With r2SCAN meta-GGA, we obtain for a Si substitutional on Sb (Si_Sb) (site 3 of 4) in Sb₄SeTe₅ (space group Cm) (25% Si-doped) a unit-cell edge length a of 21.35 Å, a b-axis length of 4.124 Å, a lattice constant c of 7.233 Å, an average distance from the dopant site to its 6 nearest neighbors of 2.945 Å and a change in average atomic volume of -4.924 %. Calculations on CoAl₂ (space group P2/m) with MACE-MPA-0 (machine-learned potential) yield a K0 of 141 GPa. With DFT (PBEsol), we obtain for the (001) surface of MgTiO3 (space group C2/m) (12.7 Å film) a surface energy of 0.6 J m-2. Calculations on the (101̄0) surface of wurtzite aluminum monophosphide (space group P6₃mc) (film thickness 16.7 Å) with r2SCAN meta-GGA yield an electron affinity (EA) of 3.8 eV.